{"formula": "PrIrSi", "sg": "P4/nmm", "xc": "PET-OMat-S (machine-learned potential)", "remark": "without LO-TO splitting", "highest zone-center phonon frequency [cm⁻¹]": 345}
{"formula": "urea phase IV (CH4N2O)", "case": "2 GPa", "xc": "PET-MAD-S 1.6+D3(BJ) (machine-learned potential)", "remark": "without LO-TO splitting", "highest zone-center phonon frequency [cm⁻¹]": 3605}
{"formula": "Ir-Cu compound IrCu5", "sg": "P4/mmm", "xc": "PET-OMAD-S (machine-learned potential)", "remark": "without LO-TO splitting", "highest zone-center phonon frequency [cm⁻¹]": 251}
{"formula": "InTi4C2O", "sg": "P-6m2", "xc": "HISS", "remark": "without LO-TO splitting", "highest zone-center phonon frequency [cm⁻¹]": 698}
{"formula": "RhAg6", "sg": "I4/mmm", "xc": "PBEsol", "remark": "without LO-TO splitting", "highest zone-center phonon frequency [cm⁻¹]": 201}
{"formula": "SrCuSn", "sg": "P63/mmc", "xc": "HSE06", "remark": "without LO-TO splitting", "highest zone-center phonon frequency [cm⁻¹]": 193}
{"formula": "Tl2ZnSnSe4", "sg": "I-42m", "xc": "r2SCAN", "remark": "without LO-TO splitting", "highest zone-center phonon frequency [cm⁻¹]": 249}
{"formula": "C8H16N2O8S2", "sg": "P-1", "case": "4 GPa", "xc": "rVV10", "remark": "without LO-TO splitting", "highest zone-center phonon frequency [cm⁻¹]": 3277}
{"formula": "lead cadmium selenide PbCd4Se5", "sg": "Imm2", "xc": "PET-MAD-S 1.6 (machine-learned potential)", "remark": "without LO-TO splitting", "highest zone-center phonon frequency [cm⁻¹]": 184}
{"formula": "BaIrSn", "sg": "P4/nmm", "xc": "PET-MAD-S 1.6 (machine-learned potential)", "remark": "without LO-TO splitting", "highest zone-center phonon frequency [cm⁻¹]": 174}
{"formula": "TaPd6Bi", "sg": "P4/mmm", "xc": "PBEsol", "remark": "without LO-TO splitting", "highest zone-center phonon frequency [cm⁻¹]": 210}
{"formula": "Co-Pt-Pd-Ni compound Co5PtPdNi3", "sg": "Amm2", "xc": "PET-OMat-S (machine-learned potential)", "remark": "without LO-TO splitting", "highest zone-center phonon frequency [cm⁻¹]": 258}
{"formula": "Ru-Ni-Cu-Al compound Ru2NiCu2Al5", "sg": "Cm", "xc": "SevenNet-l3i5 (machine-learned potential)", "remark": "without LO-TO splitting", "highest zone-center phonon frequency [cm⁻¹]": 380}
{"formula": "Np2Rh2Al", "sg": "P4/mbm", "xc": "PET-OMat-S (machine-learned potential)", "remark": "without LO-TO splitting", "highest zone-center phonon frequency [cm⁻¹]": 238}
{"formula": "Sr2LaRuO6", "sg": "P4/mmm", "xc": "SevenNet-0 (machine-learned potential)", "remark": "without LO-TO splitting", "highest zone-center phonon frequency [cm⁻¹]": 690}
{"formula": "strontium gold oxide SrAuO2", "sg": "R-3m", "xc": "HSE06", "remark": "without LO-TO splitting", "highest zone-center phonon frequency [cm⁻¹]": 687}
{"formula": "Ir5Cu2Ni", "sg": "R-3m", "xc": "MACE-MPA-0 (machine-learned potential)", "remark": "without LO-TO splitting", "highest zone-center phonon frequency [cm⁻¹]": 237}
{"formula": "HfMnPt2", "sg": "P4/mmm", "xc": "PBEsol", "remark": "without LO-TO splitting", "highest zone-center phonon frequency [cm⁻¹]": 223}
{"formula": "Hg3SbI3", "sg": "Pm", "xc": "PET-OMAD-S (machine-learned potential)", "remark": "without LO-TO splitting", "highest zone-center phonon frequency [cm⁻¹]": 177}
{"formula": "Ta-Nb compound Ta3Nb5", "sg": "R32", "xc": "MACE-MPA-0 (machine-learned potential)", "remark": "without LO-TO splitting", "highest zone-center phonon frequency [cm⁻¹]": 229}
{"formula": "barium niobium iridium oxide Ba2NbIrO6", "sg": "Fm-3m", "xc": "r2SCAN", "remark": "without LO-TO splitting", "highest zone-center phonon frequency [cm⁻¹]": 780}
{"formula": "bismuth copper silver oxide Bi2CuAgO4", "sg": "P-6m2", "xc": "MACE-MPA-0 (machine-learned potential)", "remark": "without LO-TO splitting", "highest zone-center phonon frequency [cm⁻¹]": 587}
{"formula": "manganese oxide Mn2O3", "sg": "R-3", "case": "biaxially strained by -1% in the (0001) plane", "xc": "PBEsol", "remark": "without LO-TO splitting", "highest zone-center phonon frequency [cm⁻¹]": 594}
{"formula": "W-Rh compound WRh7", "sg": "Fm-3m", "xc": "GFN1-xTB (tight binding)", "remark": "without LO-TO splitting", "highest zone-center phonon frequency [cm⁻¹]": 220}